DFT-r2SCAN run on Lu12MnTa3O28 in C2 (remark: the magnetic order is undecided) finished: largest atomic moment = 2.04 μB, magnetisation = 0.04 T, lead of parallel spins over the best other order = 0.0 meV per magnetic atom
DFT-r2SCAN run on ScMo intermetallic in #227, (100) face finished: work function = 3.22 eV
DFT-HSE06 run on SrBe₂P₂ (strontium beryllium phosphide) in #139 finished: volume = 16.7 Å³ per atom
DFT-HSE06 run on Bi₁₆TiO₄₀S₇ in #1 finished: volume = 15.0 Å³ per atom
r²SCANh run on SrCa7Nb16O32 in Cm finished: computed band gap with spin-orbit coupling = 2.04 eV, density = 5.58 g/cm³, energy above competing phases = 3 meV/atom
RPBE run on Ru₃Ir₅ intermetallic in #119, (114) face (remark: on (114), next to Ir and Ru) finished: barrier to splitting adsorbed N2 in RPBE = 2.26 eV, barrier to splitting gaseous N2 in RPBE = 1.89 eV, energy of N2's fragments side by side in RPBE = 0.87 eV, transition-state energy for splitting N2 in RPBE = 1.886 eV
DFT-r2SCAN run on MnCdBi intermetallic in #129 finished: largest atomic moment = 4.14 μB, magnetisation = 0.00 T, size of the spin polarisation at Fermi level = 0.00 %, lead of parallel spins over the best other order = -16 meV per magnetic atom
DFT-HSE06 run on KCuThS₃ (potassium copper thorium sulfide) in #63 finished: formation energy = -1.65 eV per atom